Simulation summary

* GaN(0001) with 75 % F coverage relative to top-layer Ga, etch step *GaF2 + HF(g) → *GaF2-F + H (on 1 N) (HF splitting its H-F bond), 1.05 nm² cell: HSE06-D3(BJ)//r2SCAN+rVV10 (remark: not checked against measurements; the polar slab has an unscreened field) activation energy Ea, referenced to the adsorbed state 1.47 eV, ΔETS (relative to the separated reactants) 0.37 eV